Within LAK on r2SCAN geometries, an O atom (bonded to 4 Zn; 2.69 Å from the defect) at interstitial H (charge -1; as H on metal; nearest metals Zn at 1.7 Å, Ga at 1.8 Å, Zn at 2.6 Å, Ga at 2.7 Å and Zn at 2.7 Å) in amorphous gallium zinc oxide with an atomic Ga:Zn ratio of 1:1 (remark: such values missed their lab check; a learned potential made the glass; usually not the lowest form at this charge) is found to have a ¹⁷O quadrupolar coupling constant C_Q of -3.05 MHz.